Computed values

GGA-PBEsol run on Cl6 Li1 Rb1 Sn1 [P312] finished: electron effective mass m* = 0.97 m₀
mBEEF run on RuIr5 [P4/mmm], (110) surface, 3.8 Å film (remark: doubtful: it includes the strain energy of another functional's geometry) finished: surface energy per unit area = 3.21 J/m2
PBEsol+SOC run on TiRh3 [Pm-3m] finished: DOS within ~0.4 eV of EF = 0.917 states/eV per atom
HSE run on Al3 Ga1 In2 Sb6 [P2] finished: calculated largest gap near EF = 1.198 eV, calculated energy separation between the highest filled and lowest empty states = 1.198 eV
r2SCAN+rVV10 run on Co3 Rh1 [P63/mmc], neutral C interstitial defect, Co-rich environment, 24 atoms per supercell finished: E_f = 1.05 eV
HSE run on Au1 I7 Pb2(100) [P-1], film 12.9 angstroms in thickness finished: calculated electronic band gap = 1.68 eV
rev-vdW-DF2 run on N5 V2 W3 [P-6m2], substitutional Sn on the vanadium site, substituted fraction x = 1/8 (remark: doubtful: it includes the strain energy of another functional's geometry) finished: ΔE_sub = 6.56 eV
SevenNet-l3i5 (machine-learned potential) run on La3 O3 Se1 [R-3] finished: modulus of rigidity (Hill average) = 35.60 GPa, VRH Young's modulus = 92.49 GPa, single-crystal elastic constant C11 = 128.6 GPa, single-crystal elastic constant C12 = 64.72 GPa, single-crystal elastic constant C13 = 45.06 GPa, single-crystal elastic constant C33 = 125.2 GPa
DFT-LDA run on Tl6SBr4 [P4/mnc], Cd substituting for Tl (site 1 of 2), 1 in 24 (remark: doubtful) finished: net spin magnetic moment per cell = 0.000 Bohr magnetons, maximum spin magnetic moment on a single atom = 0.000 Bohr magnetons
MACE-MPA-0+D3(BJ) (machine-learned potential) run on Ba1 O9 Sr2 Ti3 [P-3m1], neutral vacancy on the O sublattice (site 2 of 2), supercell size: 30 atoms, reference: pure elements finished: E_f = 5.26 eV
MACE-MPA-0 (machine-learned potential) run on Cd1 Pb2 Sn1 Te4 [R3m] finished: lowest zone-center optical phonon frequency (negative if imaginary) = 33.31 cm-1
MS2 run on Pb1 Sn1 Te2(11-20) [R3m], film 6.6 angstroms in thickness finished: CBM depth below vacuum = 3.91 eV
rev-vdW-DF2 run on ordered Ga0.5Al0.5N(010) [Cm], film 4.7 angstroms in thickness (remark: doubtful: it includes the strain energy of another functional's geometry) finished: surface energy per unit area = 2.31 J/m2
optPBE-vdW run on Pt1 Sc2 Sn1(110) [P4/mmm], film 9.3 angstroms in thickness finished: DOS within ~0.2 eV of EF = 0.462 states/eV per atom
r2SCAN+rVV10+SOC run on MgCd2S3 [Cmc21], (010) surface, 10.6 Å film (remark: doubtful: it includes the strain energy of another functional's geometry) finished: surface energy per unit area = 0.59 J/m2
GGA-PBEsol run on Cu6InO8 [I4/mmm], N substituting for O, 1 in 16 finished: ΔE_sub = 2.99 eV
GGA-PBEsol run on Mg2CdZn4O7 [R3m], neutral O vacancy (site 2 of 7), 42-atom cell, from the pure elements finished: E_f = 3.85 eV
r²SCAN run on D022 tantalum trialuminide finished: DOS within ~0.4 eV of EF = 0.158 states/eV per atom
rev-vdW-DF2 run on Hf3 Si2 [P4/mbm], substitutional Ir on the Si site, substituted fraction x = 1/12 (remark: doubtful: it includes the strain energy of another functional's geometry) finished: ΔE_sub = 0.72 eV
optB88-vdW run on La1 P1 S1 [Pnma], substitutional Si on the P site, substituted fraction x = 1/8 (remark: doubtful: it includes the strain energy of another functional's geometry) finished: ΔE_sub = 1.14 eV
HSE run on O6 U1 V2 [P-31m] finished: maximum spin magnetic moment on a single atom = 1.176 Bohr magnetons
PET-MAD-S 1.6 (machine-learned potential) run on TaNbMo2 [P4/mmm] finished: single-crystal elastic constant C44 = 59.41 GPa, Poisson's ratio (Voigt–Reuss–Hill average) = 0.313, longitudinal sound velocity vl (polycrystalline) = 4.765 km/s, polycrystalline shear wave velocity = 2.487 km/s, Debye temperature ΘD from the average sound velocity = 323.4 K
GGA-PBEsol run on Co1 Fe1 Hf2 Ni5 [P-1] finished: magnetic moment per atom = 0.34 μB/atom
GGA-PBEsol run on In3 Sc1 Zr2(100) [Cmmm], film 8.8 angstroms in thickness finished: calculated electronic band gap = 0.00 eV
r2SCAN-L run on Al2 Cr3 Mo1 V6 [I4mm] finished: DOS within ~0.4 eV of EF = 0.875 states/eV per atom
r²SCAN run on CdZn7SeTe7 [P1], neutral Zn vacancy (site 1 of 7), 32-atom cell, from the pure elements finished: E_f = 2.60 eV
SOGGA run on Mg7 Sb1 [Fm-3m], substitutional Mn on the Mg site (next to 12 Mg), substituted fraction x = 1/28 finished: ΔE_sub = 1.10 eV
r²SCAN run on Re3 S4 Sn1 Te4 [R3m], neutral vacancy on the S sublattice (next to 2 Re), 24-atom host supercell finished: average outward displacement of the defect's nearest neighbors = 0.056 Å, maximum atomic displacement in the host lattice = 1.096 Å
GGA-PBEsol run on Ag4 Pd1 Sr1 [F-43m], neutral vacancy on the Ag sublattice, supercell size: 24 atoms, reference: pure elements finished: E_f = 0.77 eV
DFT-LDA run on N4 Y1 Zr4 [I4/m] finished: DOS within ~0.2 eV of EF = 0.351 states/eV per atom
PET-MAD-S 1.6 (machine-learned potential) run on Cd1 Cl1 Sb1 Te2 [C2/m] finished: volume per atom = 32.3 Å³ per atom
HSE run on Nb3 Pt2 Zr3 [R32] finished: calculated electronic band gap = 0.00 eV